Calculated properties

When one Ar guest atom on free-standing monolayer 1H-MoS2 with a top-and-bottom pair of V_S (closest possible) (saddle-point configuration for penetration) is calculated with HSE06-D3(BJ) on r²SCAN+rVV10 geometries (remark: bonds of the sheet break open; new bonds form within the sheet), the m_opp,max within the PAW sphere is 0.86 μB, the largest on-site moment in the PAW sphere, magnitude is 0.86 μB and the calculated band gap at Γ for a periodic sheet of 79 atoms is 1.15 eV.